DFT results

Calculations on rock salt SrTe (evaluated at temperature T = 600 K) with r2SCAN+rVV10 yield a frequency ω at which the normalized cumulative κ_L reaches 50% of 59 cm⁻¹ and a frequency ω at which the normalized cumulative κ_L reaches 90% of 93 cm⁻¹. With r2SCAN, we obtain for AlF2Na5O8P2 [P-3, trigonal] (evaluated at temperature T = 300 K) a frequency ω at which the normalized cumulative κ_L reaches 50% of 53 cm⁻¹ and a frequency ω at which the normalized cumulative κ_L reaches 90% of 235 cm⁻¹. Calculations on B6HoO18ScSr6 [R-3, rhombohedral] (evaluated at temperature T = 600 K) with r2SCAN yield a frequency ω at which the normalized cumulative κ_L reaches 50% of 51 cm⁻¹ and a frequency ω at which the normalized cumulative κ_L reaches 90% of 237 cm⁻¹. Calculations on MgZnPdF6 [P-31c] (at 300 K) with r2SCAN yield a frequency ω at which the normalized cumulative κ_L reaches 50% of 60 cm⁻¹ and a frequency ω at which the normalized cumulative κ_L reaches 90% of 140 cm⁻¹. Calculations on B8O [Cm, monoclinic] (evaluated at temperature T = 300 K) with r2SCAN yield a frequency ω at which the normalized cumulative κ_L reaches 50% of 153 cm⁻¹ and a frequency ω at which the normalized cumulative κ_L reaches 90% of 288 cm⁻¹. With r2SCAN, we obtain for CuGd3S7Sn [P6_3, hexagonal] (evaluated at temperature T = 600 K) a frequency ω at which the normalized cumulative κ_L reaches 50% of 33 cm⁻¹ and a frequency ω at which the normalized cumulative κ_L reaches 90% of 79 cm⁻¹. Calculations on CdAl4Sb4S [R3m] (at 600 K) with r2SCAN+rVV10 yield a frequency ω at which the normalized cumulative κ_L reaches 50% of 50 cm⁻¹ and a frequency ω at which the normalized cumulative κ_L reaches 90% of 94 cm⁻¹. With r2SCAN+U, we obtain for Ba2FeO4 [P2_1/c, monoclinic] (evaluated at temperature T = 300 K) a frequency ω at which the normalized cumulative κ_L reaches 50% of 38 cm⁻¹ and a frequency ω at which the normalized cumulative κ_L reaches 90% of 285 cm⁻¹. Calculations on alpha-O2Sb (evaluated at temperature T = 300 K) with r2SCAN yield a frequency ω at which the normalized cumulative κ_L reaches 50% of 55 cm⁻¹ and a frequency ω at which the normalized cumulative κ_L reaches 90% of 185 cm⁻¹. Calculations on ordered Cd0.2Zn0.8O [I-4m2, tetragonal] (evaluated at temperature T = 300 K) with r2SCAN yield a frequency ω at which the normalized cumulative κ_L reaches 50% of 73 cm⁻¹ and a frequency ω at which the normalized cumulative κ_L reaches 90% of 159 cm⁻¹. With r2SCAN+rVV10, we obtain for ordered Hg0.25Cd0.75S [Pmn2_1, orthorhombic] (evaluated at temperature T = 300 K) a frequency ω at which the normalized cumulative κ_L reaches 50% of 30 cm⁻¹ and a frequency ω at which the normalized cumulative κ_L reaches 90% of 105 cm⁻¹. With r2SCAN+U, we obtain for Cr2GaO6Sc [R3, rhombohedral] (evaluated at temperature T = 300 K) a frequency ω at which the normalized cumulative κ_L reaches 50% of 87 cm⁻¹ and a frequency ω at which the normalized cumulative κ_L reaches 90% of 223 cm⁻¹. With r2SCAN, we obtain for BaO6PdTe [P312, trigonal] (evaluated at temperature T = 300 K) a frequency ω at which the normalized cumulative κ_L reaches 50% of 72 cm⁻¹ and a frequency ω at which the normalized cumulative κ_L reaches 90% of 250 cm⁻¹. Calculations on ZrSe3 [P21/m] (at 300 K) with r2SCAN+rVV10 yield a frequency ω at which the normalized cumulative κ_L reaches 50% of 45 cm⁻¹ and a frequency ω at which the normalized cumulative κ_L reaches 90% of 96 cm⁻¹. Calculations on Ag3FeV2O8 [C2/c] (at 300 K) with r2SCAN+U yield a frequency ω at which the normalized cumulative κ_L reaches 50% of 61 cm⁻¹ and a frequency ω at which the normalized cumulative κ_L reaches 90% of 366 cm⁻¹. With r2SCAN, we obtain for LaMn2NSi [Cmcm, orthorhombic] (evaluated at temperature T = 600 K) a frequency ω at which the normalized cumulative κ_L reaches 50% of 64 cm⁻¹ and a frequency ω at which the normalized cumulative κ_L reaches 90% of 159 cm⁻¹. With r2SCAN+rVV10, we obtain for chalcopyrite InLiSe2 [I-42d, tetragonal] (evaluated at temperature T = 300 K) a frequency ω at which the normalized cumulative κ_L reaches 50% of 32 cm⁻¹ and a frequency ω at which the normalized cumulative κ_L reaches 90% of 71 cm⁻¹. Calculations on NaNbO6Sr3 [R-3c, rhombohedral] (evaluated at temperature T = 600 K) with r2SCAN yield a frequency ω at which the normalized cumulative κ_L reaches 50% of 57 cm⁻¹ and a frequency ω at which the normalized cumulative κ_L reaches 90% of 187 cm⁻¹. Calculations on LiRbSe [P4/nmm, tetragonal] (evaluated at temperature T = 300 K) with r2SCAN+rVV10 yield a frequency ω at which the normalized cumulative κ_L reaches 50% of 48 cm⁻¹ and a frequency ω at which the normalized cumulative κ_L reaches 90% of 104 cm⁻¹. With r2SCAN+U, we obtain for GeMoO6Ti [P-31c, trigonal] (evaluated at temperature T = 600 K) a frequency ω at which the normalized cumulative κ_L reaches 50% of 90 cm⁻¹ and a frequency ω at which the normalized cumulative κ_L reaches 90% of 251 cm⁻¹. Calculations on GeIn7O8Rh [F-43m, cubic] (evaluated at temperature T = 300 K) with r2SCAN yield a frequency ω at which the normalized cumulative κ_L reaches 50% of 42 cm⁻¹ and a frequency ω at which the normalized cumulative κ_L reaches 90% of 116 cm⁻¹. Calculations on Mg2FeNbO6 [R3] (at 600 K) with r2SCAN+U yield a frequency ω at which the normalized cumulative κ_L reaches 50% of 82 cm⁻¹ and a frequency ω at which the normalized cumulative κ_L reaches 90% of 195 cm⁻¹. With r2SCAN, we obtain for Cu2S4TiZn [I-42m, tetragonal] (evaluated at temperature T = 300 K) a frequency ω at which the normalized cumulative κ_L reaches 50% of 39 cm⁻¹ and a frequency ω at which the normalized cumulative κ_L reaches 90% of 67 cm⁻¹. Calculations on As6BaPt4 [C2/c, monoclinic] (evaluated at temperature T = 600 K) with r2SCAN yield a frequency ω at which the normalized cumulative κ_L reaches 50% of 43 cm⁻¹ and a frequency ω at which the normalized cumulative κ_L reaches 90% of 94 cm⁻¹. With r2SCAN, we obtain for scheelite-type IKO4 (evaluated at temperature T = 300 K) a frequency ω at which the normalized cumulative κ_L reaches 50% of 41 cm⁻¹ and a frequency ω at which the normalized cumulative κ_L reaches 90% of 116 cm⁻¹. Calculations on BiLiSr [Pnma, orthorhombic] (evaluated at temperature T = 600 K) with r2SCAN+rVV10 yield a frequency ω at which the normalized cumulative κ_L reaches 50% of 42 cm⁻¹ and a frequency ω at which the normalized cumulative κ_L reaches 90% of 73 cm⁻¹. Calculations on CsCu3O2 [P-3m1] (at 300 K) with r2SCAN yield a frequency ω at which the normalized cumulative κ_L reaches 50% of 57 cm⁻¹ and a frequency ω at which the normalized cumulative κ_L reaches 90% of 174 cm⁻¹. With r2SCAN, we obtain for Ba5O9Pt2 [P321, trigonal] (evaluated at temperature T = 600 K) a frequency ω at which the normalized cumulative κ_L reaches 50% of 35 cm⁻¹ and a frequency ω at which the normalized cumulative κ_L reaches 90% of 150 cm⁻¹. With r2SCAN, we obtain for Ba2LaO6Sb [R-3, rhombohedral] (evaluated at temperature T = 300 K) a frequency ω at which the normalized cumulative κ_L reaches 50% of 125 cm⁻¹ and a frequency ω at which the normalized cumulative κ_L reaches 90% of 386 cm⁻¹. With r2SCAN, we obtain for Cs2UO4 [I4/mmm] (at 600 K) a frequency ω at which the normalized cumulative κ_L reaches 50% of 59 cm⁻¹ and a frequency ω at which the normalized cumulative κ_L reaches 90% of 464 cm⁻¹. With r2SCAN, we obtain for CuF6Ti [P-1, triclinic] (evaluated at temperature T = 300 K) a frequency ω at which the normalized cumulative κ_L reaches 50% of 66 cm⁻¹ and a frequency ω at which the normalized cumulative κ_L reaches 90% of 361 cm⁻¹. With r2SCAN+U, we obtain for CaNa2O9P2V [Pnma, orthorhombic] (evaluated at temperature T = 300 K) a frequency ω at which the normalized cumulative κ_L reaches 50% of 71 cm⁻¹ and a frequency ω at which the normalized cumulative κ_L reaches 90% of 203 cm⁻¹.